First-principles data

Task: estimate the GGA-PBEsol result for CaPbSn2 (P2/m) (remark: doubtful).
Answer: D(E) averaged from about 0.4 eV below to about 0.4 eV above EF 0.456 states/eV per atom

Task: estimate the GGA-PBEsol result for OsCrSb3As (Pm).
Answer: D(E) averaged from about 0.4 eV below to about 0.4 eV above EF 0.345 states/eV per atom, degree of spin polarisation around EF -53.36 % and largest on-site spin moment 1.990 μB

Q: What does GGA-PBE give for WMoC (P2_1/c)?
A: The D(E) averaged from about 0.4 eV below to about 0.4 eV above EF is 0.516 states/eV per atom.

Task: estimate the rev-vdW-DF2 result for ordered PtS0.25Se1.75 (Pm).
Answer: D(E) averaged from about 0.4 eV below to about 0.4 eV above EF 0.289 states/eV per atom